compound  functional  remark  log10 of the bimolecular rate constant in cm³/(molecule·s) at 100 °C (high-pressure limit)  log10 of the bimolecular rate constant in cm³/(molecule·s) at 200 °C (high-pressure limit)  log10 of the bimolecular rate constant in cm³/(molecule·s) at 300 °C (high-pressure limit)  log10 of the bimolecular rate constant in cm³/(molecule·s) at 400 °C (high-pressure limit)
W(CH<sub>3</sub>)<sub>6</sub> + HCl → W(CH<sub>3</sub>)<sub>5</sub>Cl + CH<sub>4</sub> (gas-phase protonolysis)  transition-state theory with Eckart tunneling on r2SCAN-D4//ωB97X-D3(BJ)  the same calculation in ωB97M-V missed its lab check on rates  -17.9  -17.1  -16.5  -16.1
Ti(OH)<sub>2</sub>F<sub>2</sub> + H<sub>2</sub>O → Ti(OH)<sub>3</sub>F + HF (gas-phase protonolysis)  transition-state theory with Eckart tunneling on ωB97M-V//ωB97X-D3(BJ)  this method missed its lab check on rates  -19.5  -18.4  -17.7  -17.1
the gas-phase insertion VCl4 + SiF2 → V(SiClF2)Cl3  transition-state theory with Eckart tunneling on PBE0-D3(BJ)//ωB97X-D3(BJ)  the same calculation in ωB97M-V missed its lab check on rates; overstated, as the saddle lies below the reactants; may be far slower at low pressure  -12.7  -12.9  -13.0  -13.1
SiF<sub>4</sub> + PH<sub>3</sub> → PH<sub>2</sub>SiF<sub>3</sub> + HF (gas-phase protonolysis)  transition-state theory with Eckart tunneling on r2SCAN-D4//ωB97X-D3(BJ)  the same calculation in ωB97M-V missed its lab check on rates  -43.0  -36.7  -32.5  -29.5